Simulation summary

Sr$_2$Au$_4$AlSn$_3$ [P$\bar{4}$m2] | r2SCAN | density of states within about 0.4 eV of the Fermi level: 0.368 states/eV per atom
Zr2FePd [P4/mmm], (110) surface, 6.8 Å film | r2SCAN | work function: 3.83 eV
Zr2TaFe [P4mm], (110) surface, 6.6 Å film | r2SCAN | surface energy: 1.88 J/m²
AuInBi [P3m1] | PBEsol | volume: 25.8 Å³ per atom
Sr$_2$Bi$_3$ [C2/m] | r2SCAN | density of states within about 0.4 eV of the Fermi level: 0.380 states/eV per atom
Al$_3$InO$_6$ [C2/m] | HSE06 | energy of formation: -2.58 eV per atom
CuTeSe(001) surface [P2$_1$3], 9.4 Å thick film | LDA (remark: doubtful: it includes the strain energy of another functional's geometry) | surface energy: 0.51 J/m²
CdZn$_4$S$_2$Se$_3$ [Imm2] | r2SCAN | energy of formation: -0.87 eV per atom
Mn$_6$CN$_2$ [P$\bar{3}$1m] | r2SCAN | net moment: 1.69 μB per atom
CaYIr$_2$Ga [C2], neutral iridium-site vacancy, 35-site supercell | HSE06 | density of states within about 0.4 eV of the Fermi level: 0.397 states/eV per atom
MnPSe$_4$ [C2/m] | r2SCAN+rVV10 | density of states within about 0.2 eV of the Fermi level: 0.269 states/eV per atom | spin polarisation near the Fermi level: -5.89 % | largest spin moment on one atom: 3.123 μB
TiCu$_9$In$_2$ [C2/m], neutral antisite titanium on the indium sublattice, 36-site supercell | r2SCAN | density of states within about 0.4 eV of the Fermi level: 0.554 states/eV per atom
A15 V$_3$Sb [Pm$\bar{3}$n], substitutional silicon impurity at the antimony site, 1 in every 8 substituted | PET-OMat-S (machine-learned potential) | substitution energy: -0.97 eV
ZnGa$_4$GeN$_6$ [Cm], substitutional boron impurity at the gallium site (site 1 of 2), 1 in every 12 substituted | GW (G0W0 from HSE06) | computed widest gap near the Fermi level: 2.939 eV | computed gap between filled and empty levels: 2.939 eV
MnFe$_6$Ge$_6$(10$\bar{1}$1) surface [P6/mmm], 11.3 Å thick film | LDA | work function: 4.73 eV
ZrNbGa [I4/mmm] | SevenNet-0 (machine-learned potential) | energy of formation: -0.38 eV per atom
Fe$_2$Pd$_9$Ni [P4/mmm] | r2SCAN+rVV10 | density of states within about 0.4 eV of the Fermi level: 0.814 states/eV per atom | spin polarisation near the Fermi level: -46.37 % | largest spin moment on one atom: 3.558 μB
MnPd$_6$In [P4/mmm], neutral antisite palladium on the indium sublattice, 32-site supercell | MGGAC | density of states within about 0.4 eV of the Fermi level: 0.777 states/eV per atom | spin polarisation near the Fermi level: -17.82 % | net spin moment of the cell: 21.17 μB | largest spin moment on one atom: 4.222 μB
Pd$_3$NiSn$_6$ [P2$_1$/c] | optPBE-vdW | density of states within about 0.4 eV of the Fermi level: 0.434 states/eV per atom
SrHN(110) surface [I4mm], 10.6 Å thick film | r2SCAN+SOC | computed band gap: 1.35 eV
BaCaNi$_4$Ge$_2$ [P$\bar{6}$m2], substitutional copper impurity at the nickel site (6-fold site), 1 in every 16 substituted | r2SCAN+rVV10 (remark: doubtful: it includes the strain energy of another functional's geometry) | substitution energy: 0.17 eV
TiMo2Si2C5 [R3m], neutral Si vacancy (site 1 of 2), 40-atom cell, from the pure elements | GAM (remark: doubtful: it includes the strain energy of another functional's geometry) | defect formation energy: 4.92 eV
SnGe$_3$(10$\bar{1}$0) surface [R$\bar{3}$], 9.0 Å thick film | HISS | computed band gap: 0.00 eV
Y2ScCu3 [P4/mmm], neutral Sc vacancy, 24-atom cell | r2SCAN | mean outward shift of the defect site's first shell of neighbours: 0.269 Å | largest shift of a host atom: 0.471 Å
hexagonal ZrO(10$\bar{1}$1) surface [P$\bar{6}$2m], 7.8 Å thick film | HSE12 (remark: doubtful: it includes the strain energy of another functional's geometry) | surface energy: 1.71 J/m²
PtGeSe [Pca2$_1$] | PET-OMat-S (machine-learned potential) | energy of formation: -0.55 eV per atom
Hf2S [P63/mmc] | TM | density of states within about 0.4 eV of the Fermi level: 0.450 states/eV per atom
full-Heusler MnRh$_2$Si | r2SCAN | density of states within about 0.4 eV of the Fermi level: 0.304 states/eV per atom | spin polarisation near the Fermi level: 46.73 % | largest spin moment on one atom: 3.841 μB
AlB2-type TaB2 [P6/mmm], Al substituting for Ta, 12.5% Al | vdW-DF2 | density of states within about 0.4 eV of the Fermi level: 0.344 states/eV per atom
CaIn$_2$SnTe$_4$ [P2/m], substitutional cadmium impurity at the indium site (site 2 of 2), 1 in every 8 substituted | BEEF-vdW | density of states within about 0.4 eV of the Fermi level: 0.431 states/eV per atom
Sn$_2$ZnO$_3$ [Pmn2$_1$], 2D sheet, 2-layer | LDA | hole mass (harmonic mean over directions): 1.881 m_e
CuRhF6 [P-31c] | PBEsol+DMFT | largest lasting moment of a d shell in the paramagnet: 0.953 μB | largest instantaneous moment of a d shell: 1.341 μB